[DFT (r2SCAN)] sulfur impurity at the (11-22)[1-100] symmetric tilt boundary in hexagonal close-packed ruthenium, 0.95 nm² per solute atom (remark: this method missed its lab check): solute binding energy at the most stable site relative to a substitutional site in bulk Ru, negative if bound = -0.89 eV